DFT results

transition-state theory on RPBE with r²SCAN+rVV10's prefactor run on In adatom on Ta(110) (remark: the same calculation in r2SCAN+rVV10 missed its lab check on barriers; only a scale, as the barrier is under 3 kT) finished: rate constant k_hop(25 °C) per path, easiest direction = 2.1e+11 s⁻¹, rate constant k_hop(100 °C) per path, easiest direction = 3.3e+11 s⁻¹, rate constant k_hop(250 °C) per path, easiest direction = 5.3e+11 s⁻¹, rate constant k_hop(400 °C) per path, easiest direction = 6.9e+11 s⁻¹
transition-state theory on r²SCAN+rVV10 run on single C adatom on the adsorbate-free W-terminated WC(0001) face (remark: this method missed its lab check on barriers) finished: rate constant k_hop(25 °C) per path, easiest direction = 12000 s⁻¹, rate constant k_hop(100 °C) per path, easiest direction = 650000 s⁻¹, rate constant k_hop(250 °C) per path, easiest direction = 6.4e+07 s⁻¹, rate constant k_hop(400 °C) per path, easiest direction = 8.1e+08 s⁻¹
transition-state theory on HSE06//r²SCAN+rVV10 with r²SCAN+rVV10's prefactor run on single Na atom adsorbed on the Cl-passivated Si(100)-2×1 surface with one Cl per dimer atom (remark: the same calculation in r2SCAN+rVV10 missed its lab check on barriers; may depend on the cell and k-mesh) finished: rate constant k_hop(25 °C) per path, easiest direction = 570 s⁻¹, rate constant k_hop(100 °C) per path, easiest direction = 46000 s⁻¹, rate constant k_hop(250 °C) per path, easiest direction = 6.8e+06 s⁻¹, rate constant k_hop(400 °C) per path, easiest direction = 1.1e+08 s⁻¹
transition-state theory on RPBE with r²SCAN+rVV10's prefactor run on a single Hf adatom on Au(111) (remark: the same calculation in r2SCAN+rVV10 missed its lab check on barriers; the adatom is metastable, as it's lower once it enters or rearranges the surface; only a scale, as the barrier is under 3 kT) finished: rate constant k_hop(25 °C) per path, easiest direction = 3.7e+11 s⁻¹, rate constant k_hop(100 °C) per path, easiest direction = 5.5e+11 s⁻¹, rate constant k_hop(250 °C) per path, easiest direction = 8.7e+11 s⁻¹, rate constant k_hop(400 °C) per path, easiest direction = 1.1e+12 s⁻¹
transition-state theory on HSE06//r²SCAN+rVV10 with r²SCAN+rVV10's prefactor run on Ni₁ on 1.5% biaxially strained (tensile) monolayer WS2 (remark: the same calculation in r2SCAN+rVV10 missed its lab check on barriers) finished: rate constant k_hop(25 °C) per path, easiest direction = 0.083 s⁻¹, rate constant k_hop(100 °C) per path, easiest direction = 49 s⁻¹, rate constant k_hop(250 °C) per path, easiest direction = 71000 s⁻¹, rate constant k_hop(400 °C) per path, easiest direction = 4e+06 s⁻¹
transition-state theory on PBEsol with r²SCAN+rVV10's prefactor run on Zr adatom on Cu(100) (remark: the same calculation in r2SCAN+rVV10 missed its lab check on barriers) finished: rate constant k_hop(25 °C) per path, easiest direction = 17000 s⁻¹, rate constant k_hop(100 °C) per path, easiest direction = 750000 s⁻¹, rate constant k_hop(250 °C) per path, easiest direction = 5.8e+07 s⁻¹, rate constant k_hop(400 °C) per path, easiest direction = 6.5e+08 s⁻¹
transition-state theory on RPBE with r²SCAN+rVV10's prefactor run on P adatom on Pt(100) (remark: the same calculation in r2SCAN+rVV10 missed its lab check on barriers) finished: rate constant k_hop(25 °C) per path, easiest direction = 2.8e-09 s⁻¹, rate constant k_hop(100 °C) per path, easiest direction = 5.3e-05 s⁻¹, rate constant k_hop(250 °C) per path, easiest direction = 3.9 s⁻¹, rate constant k_hop(400 °C) per path, easiest direction = 2000 s⁻¹
transition-state theory on r²SCAN+rVV10 with PBEsol's prefactor run on a single Ta adatom on Rh(110) (remark: this method missed its lab check on barriers; the adatom is metastable, as it's lower once it enters or rearranges the surface; the slab's magnetism may be an artefact) finished: rate constant k_hop(25 °C) per path, easiest direction = 1.8e+07 s⁻¹, rate constant k_hop(100 °C) per path, easiest direction = 1.8e+08 s⁻¹, rate constant k_hop(250 °C) per path, easiest direction = 2.4e+09 s⁻¹, rate constant k_hop(400 °C) per path, easiest direction = 1e+10 s⁻¹
transition-state theory on PBEsol run on a single Ga adatom on Ru(10-10) (remark: the same calculation in r2SCAN+rVV10 missed its lab check on barriers) finished: rate constant k_hop(25 °C) per path, easiest direction = 7.9e+06 s⁻¹, rate constant k_hop(100 °C) per path, easiest direction = 1.3e+08 s⁻¹, rate constant k_hop(250 °C) per path, easiest direction = 3.1e+09 s⁻¹, rate constant k_hop(400 °C) per path, easiest direction = 1.8e+10 s⁻¹
transition-state theory on HSE06//r²SCAN+rVV10 with r²SCAN+rVV10's prefactor run on one aluminum atom adsorbed on a 1T-phase HfSe2 monolayer (remark: the same calculation in r2SCAN+rVV10 missed its lab check on barriers; the program warned about an electronic state; may depend on the cell and k-mesh) finished: rate constant k_hop(25 °C) per path, easiest direction = 5.2e+09 s⁻¹, rate constant k_hop(100 °C) per path, easiest direction = 1.9e+10 s⁻¹, rate constant k_hop(250 °C) per path, easiest direction = 8.2e+10 s⁻¹
transition-state theory on RPBE with r²SCAN+rVV10's prefactor run on a single Mn adatom on Zn(0001) (remark: the same calculation in r2SCAN+rVV10 missed its lab check on barriers; the search for paths was incomplete; a saddle lies slightly off the traced path; functionals disagree on its spin) finished: rate constant k_hop(25 °C) per path, easiest direction = 2e+10 s⁻¹, rate constant k_hop(100 °C) per path, easiest direction = 4.9e+10 s⁻¹